Compound; Space group; Method; Result
tetragonal ThOS; #129; r2SCAN; "maximum eigenvalue of the hole effective-mass tensor 0.98 m_e; m*_DOS,h 1.37 m_e; splitting between the top two valence bands at the VBM 0.02 eV; minimum splitting between the top two valence bands near the VBM 0.00 eV"
CaSb2S3I2; C2/m; r²SCAN+rVV10; "maximum eigenvalue of the hole effective-mass tensor 16 m_e; splitting between the top two valence bands at the VBM 0.08 eV; smallest splitting between the lowest and next conduction bands near the conduction band minimum 0.40 eV; minimum splitting between the top two valence bands near the VBM 0.00 eV; mean valence-band hole mass parallel to the layers 1.98 m_e"
hexagonal Mn3SeS2; #194; r²SCAN+rVV10; "maximum eigenvalue of the hole effective-mass tensor 0.71 m_e; splitting between the top two valence bands at the VBM 0.00 eV; smallest splitting between the lowest and next conduction bands near the conduction band minimum 0.00 eV; minimum splitting between the top two valence bands near the VBM 0.00 eV"
tetragonal AuI; #138; r²SCAN+D4; "maximum eigenvalue of the hole effective-mass tensor 3.98 m_e; m*_DOS,h 1.22 m_e; splitting between the top two valence bands at the VBM 0.00 eV; minimum splitting between the top two valence bands near the VBM 0.00 eV"
InBr; Fm-3m; r²SCAN+rVV10; "maximum eigenvalue of the hole effective-mass tensor 0.29 m_e; splitting between the top two valence bands at the VBM 2.90 eV; smallest splitting between the lowest and next conduction bands near the conduction band minimum 2.00 eV; minimum splitting between the top two valence bands near the VBM 2.80 eV; max(⟨me*⟩, ⟨mh*⟩) 0.29 m_e"
tetragonal LiFeS2; #122; r²SCAN+rVV10; "maximum eigenvalue of the hole effective-mass tensor 1.33 m_e; splitting between the top two valence bands at the VBM 0.15 eV; smallest splitting between the lowest and next conduction bands near the conduction band minimum 0.25 eV; minimum splitting between the top two valence bands near the VBM 0.07 eV"
tetragonal CaHI; #129; r2SCAN; "maximum eigenvalue of the hole effective-mass tensor 2.22 m_e; splitting between the top two valence bands at the VBM 0.42 eV; smallest splitting between the lowest and next conduction bands near the conduction band minimum 0.00 eV; minimum splitting between the top two valence bands near the VBM 0.30 eV; mean intralayer effective mass of holes with the r²SCAN functional 2.22 m_e"
tetragonal Hg2GeSe4; #82; r²SCAN+rVV10; "maximum eigenvalue of the hole effective-mass tensor 0.68 m_e; m*_DOS,h 1.61 m_e; splitting between the top two valence bands at the VBM 0.00 eV; minimum splitting between the top two valence bands near the VBM 0.00 eV"